| formula | symmetry | functional | mean distance from Rb to its 2 nearest neighbours [Å] |
|---|---|---|---|
| Cs3RbPt2Bi4 | Amm2 | DFT-HSE06 | 3.346 |
| CsRb3Pt2Bi4 | Amm2 | DFT-HSE06 | 3.498 |